Simulation summary

1. interfacial O vacancy in the SiO$_2$/Si(001) model 3, 0.9 Å into the Si from interface 1, total charge 0, reaction: Si-Si + H2 → Si-H + H-Si: r2SCAN + harmonic transition-state theory (remark: one path at one site in one model; only H's modes are counted; no tunnelling; not checked against measurements) kinetic isotope effect on the forward rate, hydrogen over deuterium (at 125 °C) 2.2, kinetic isotope effect on the forward rate, hydrogen over deuterium (at 400 °C) 2.0, kinetic isotope effect on the reverse rate, hydrogen over deuterium (at 125 °C) 2.1, kinetic isotope effect on the reverse rate, hydrogen over deuterium (at 400 °C) 1.7